Task: estimate the ωB97M-V//ωB97X-D3(BJ) result for gaseous Fe(OAc)3 (name: tris(acetato)iron).
Answer: Fe 3d share of the extra electron's orbital in the relaxed anion 96 % and root-mean-square radius of the extra electron's orbital in the relaxed anion 0.9 Å